Q: What does r2SCAN+U shifted to the HSE06 gap give for SrCo2(AsO4)2 (P-1)?
A: The refractive index at long wavelengths is 1.81, the electronic permittivity is 3.29, the refractive index at 589 nm is 1.84, the birefringence at long wavelengths is 0.038, the birefringence at 589 nm is 0.041 and the Abbe number is 40.

Q: What does r2SCAN+rVV10 shifted to the HSE06 gap give for CsAgBiCl6 (C2)?
A: The refractive index at long wavelengths is 1.87, the electronic permittivity is 3.49, the refractive index at 589 nm is 1.92, the birefringence at long wavelengths is 0.160, the birefringence at 589 nm is 0.409 and the onset of direct absorption at 1 per μm is 1.66 eV.

Task: estimate the r2SCAN+U shifted to the HSE06 gap result for U2BaNa2O7 (I4/mmm, No. 139).
Answer: refractive index at long wavelengths 1.94, electronic permittivity 3.75, refractive index at 589 nm 1.98, birefringence at long wavelengths 0.042, birefringence at 589 nm 0.040 and Abbe number 31

Task: estimate the r2SCAN shifted to the HSE06 gap+SOC result for LiHI (C2/m, No. 12).
Answer: refractive index at long wavelengths 1.70, electronic permittivity 2.90, refractive index at 589 nm 1.74, birefringence at long wavelengths 0.038, birefringence at 589 nm 0.042 and Abbe number 29

Task: estimate the r2SCAN shifted to the HSE06 gap+SOC result for Zr2La2O5Te2 (I4/mmm, No. 139).
Answer: refractive index at long wavelengths 2.48, electronic permittivity 6.17, refractive index at 589 nm 2.75, birefringence at long wavelengths 0.034, birefringence at 589 nm 0.150 and onset of direct absorption at 1 per μm 2.05 eV

Task: estimate the r2SCAN shifted to the HSE06 gap result for NpCs3F6 (C2/m, No. 12).
Answer: refractive index at long wavelengths 1.50, electronic permittivity 2.26, refractive index at 589 nm 1.52, birefringence at long wavelengths 0.022, birefringence at 589 nm 0.031 and onset of direct absorption at 1 per μm 4.21 eV

Task: estimate the r2SCAN shifted to the HSE06 gap result for cesium hexafluororhenate(IV) (Cs2ReF6) (Fm-3m, No. 225).
Answer: refractive index at long wavelengths 1.51, electronic permittivity 2.28, refractive index at 589 nm 1.52, Abbe number 75, onset of direct absorption at 1 per μm 4.22 eV and calculated onset above band gap 0.07 eV

Task: estimate the r2SCAN+U shifted to the HSE06 gap result for InMnF3 (Ama2, No. 40).
Answer: refractive index at long wavelengths 1.82, electronic permittivity 3.32, refractive index at 589 nm 1.92, birefringence at long wavelengths 0.110, birefringence at 589 nm 0.165 and Abbe number 11

Q: What does r2SCAN shifted to the HSE06 gap give for RhAg2F8 (C2/m, No. 12)?
A: The refractive index at long wavelengths is 2.44, the electronic permittivity is 5.97, the refractive index at 589 nm is 4.18, the birefringence at long wavelengths is 0.951, the birefringence at 589 nm is 3.987 and the onset of direct absorption at 1 per μm is 1.93 eV.

Q: What does r2SCAN+rVV10 shifted to the HSE06 gap give for K4Ta2S11 (P-1)?
A: The refractive index at long wavelengths is 2.22, the electronic permittivity is 4.95, the refractive index at 589 nm is 2.38, the birefringence at long wavelengths is 0.090, the birefringence at 589 nm is 0.107 and the onset of direct absorption at 1 per μm is 2.70 eV.

Q: What does r2SCAN shifted to the HSE06 gap give for YSr2AsO6 (R-3, No. 148)?
A: The refractive index at long wavelengths is 1.89, the electronic permittivity is 3.56, the refractive index at 589 nm is 1.91, the birefringence at long wavelengths is 0.012, the birefringence at 589 nm is 0.013 and the Abbe number is 52.

Task: estimate the r2SCAN+rVV10 shifted to the HSE06 gap result for Ga2TeSe2 (Cc, No. 9).
Answer: refractive index at long wavelengths 2.72, electronic permittivity 7.38, refractive index at 589 nm 3.03, birefringence at long wavelengths 0.065, birefringence at 589 nm 0.134 and onset of direct absorption at 1 per μm 2.25 eV

Task: estimate the r2SCAN+U shifted to the HSE06 gap result for ZnGe2VO6 (P21/c, No. 14).
Answer: refractive index at long wavelengths 1.93, electronic permittivity 3.72, refractive index at 589 nm 1.90, birefringence at long wavelengths 0.064, birefringence at 589 nm 0.031 and onset of direct absorption at 1 per μm 1.13 eV

Q: What does r2SCAN+rVV10 shifted to the HSE06 gap give for LuRbSe2 (P63/mmc, No. 194)?
A: The refractive index at long wavelengths is 2.29, the electronic permittivity is 5.23, the refractive index at 589 nm is 2.42, the birefringence at long wavelengths is 0.092, the birefringence at 589 nm is 0.125 and the Abbe number is 12.

Task: estimate the r2SCAN+rVV10 shifted to the HSE06 gap result for BaAgNbS4 (P21/m).
Answer: refractive index at long wavelengths 2.51, electronic permittivity 6.31, refractive index at 589 nm 2.75, birefringence at long wavelengths 0.152, birefringence at 589 nm 0.208 and Abbe number 6.4

Task: estimate the r2SCAN+rVV10 shifted to the HSE06 gap result for Rb6OTe2 (P-3m1).
Answer: refractive index at long wavelengths 1.95, electronic permittivity 3.79, refractive index at 589 nm 2.06, birefringence at long wavelengths 0.022, birefringence at 589 nm 0.037 and onset of direct absorption at 1 per μm 2.61 eV

Q: What does r2SCAN shifted to the HSE06 gap give for vanadium monoselenide (VSe) (P63/mmc, No. 194)?
A: The refractive index at long wavelengths is 2.87, the electronic permittivity is 8.25, the refractive index at 589 nm is 3.13, the birefringence at long wavelengths is 0.174, the birefringence at 589 nm is 0.246 and the Abbe number is 8.1.

Q: What does r2SCAN+rVV10 shifted to the HSE06 gap give for antimony phosphate (SbPO4) (Pnma, No. 62)?
A: The refractive index at long wavelengths is 1.88, the electronic permittivity is 3.54, the refractive index at 589 nm is 1.92, the birefringence at long wavelengths is 0.100, the birefringence at 589 nm is 0.114 and the Abbe number is 34.

Task: estimate the r2SCAN shifted to the HSE06 gap result for Fe2As3P (Pm, No. 6).
Answer: refractive index at long wavelengths 4.01, electronic permittivity 16.1, refractive index at 589 nm 4.86, birefringence at long wavelengths 0.262, birefringence at 589 nm 0.844 and onset of direct absorption at 1 per μm 1.79 eV

Q: What does r2SCAN+rVV10 shifted to the HSE06 gap give for Ga2SrTe2Se2 (Cccm, No. 66)?
A: The refractive index at long wavelengths is 2.63, the electronic permittivity is 6.91, the refractive index at 589 nm is 2.90, the birefringence at long wavelengths is 0.374, the birefringence at 589 nm is 0.508 and the onset of direct absorption at 1 per μm is 2.70 eV.

Q: What does r2SCAN shifted to the HSE06 gap give for CaCuGe2O6 (P21/c)?
A: The refractive index at long wavelengths is 1.80, the electronic permittivity is 3.24, the refractive index at 589 nm is 1.83, the birefringence at long wavelengths is 0.047, the birefringence at 589 nm is 0.052 and the Abbe number is 44.

Q: What does r2SCAN shifted to the HSE06 gap give for SrAgBiF6 (P42nm)?
A: The refractive index at long wavelengths is 1.57, the electronic permittivity is 2.47, the refractive index at 589 nm is 1.59, the birefringence at long wavelengths is 0.035, the birefringence at 589 nm is 0.036 and the Abbe number is 44.

Q: What does r2SCAN shifted to the HSE06 gap give for CsRu(PO4)2 (P-3)?
A: The refractive index at long wavelengths is 2.05, the electronic permittivity is 4.20, the refractive index at 589 nm is 2.41, the birefringence at long wavelengths is 0.050, the birefringence at 589 nm is 0.289 and the onset of direct absorption at 1 per μm is 2.18 eV.

Task: estimate the r2SCAN shifted to the HSE06 gap result for VNbO5 (P4/nmm, No. 129).
Answer: refractive index at long wavelengths 2.23, electronic permittivity 4.95, refractive index at 589 nm 2.32, birefringence at long wavelengths 0.049, birefringence at 589 nm 0.071 and Abbe number 17